Calculated properties

| Crystal | Case | Method | Result |
|---|---|---|---|
| activated complex of the insertion VOCl₃(g) + SiH₂(g) → VO(SiH₂Cl)Cl₂(g) | along the singlet reaction coordinate | ωB97X-D3(BJ) | imaginary frequency ν‡ (absolute value) 145 cm⁻¹; sum of Hirshfeld atomic charges Σq over the fragment from reactant 1 0.20 e |
| first-order saddle point on the gas-phase potential energy surface for SiCl(CH₃)₃ + Si(OCH₃)(OSiH₃)₃ → Si(CH₃)₃(OSi(OSiH₃)₃) + CH₃Cl | singlet path, step 2 of 2; second reactant: a molecular model of a methoxy group; surface modeled: silica | ωB97X-D3(BJ) | imaginary frequency ν‡ (absolute value) 573 cm⁻¹; bond length d_Cl–Si of the additional bond between the two reacting species 3.12 angstrom; Mayer bond order for the additional inter-reactant Cl-Si bond 0.13; sum of Hirshfeld atomic charges Σq over the fragment from reactant 1 -0.05 e |